According to r2SCAN, a Hf dopant on an Al site adjacent to an Y dopant on an Al site in α-aluminium oxide (lowest-energy configuration for each charge state) (remark: not checked against measurements) has a relaxation volume (charge 0) of 25.2 Å³.
According to r2SCAN, a Mg dopant on a Ga site adjacent to a Mg dopant on a Ga site in gallium(III) nitride (lowest-energy configuration for each charge state) (remark: the pair may not be bound; not checked against measurements) has a relaxation volume (charge -2, Fermi level at the valence band top) of 6.4 Å³, a relaxation volume (charge -2, Fermi level at the conduction band bottom) of -5.1 Å³, a slope of the formation energy with tensile biaxial strain in the (001) plane (charge -2, Fermi level at the valence band top) of -90 meV/%, a slope of the formation energy with tensile strain under uniaxial stress along [100] (charge -2, Fermi level at the valence band top, minimum over orientations) of -31 meV/% and a slope of the formation energy with tensile strain under uniaxial stress along [100] (charge -2, Fermi level at the valence band top, maximum over orientations) of -29 meV/%.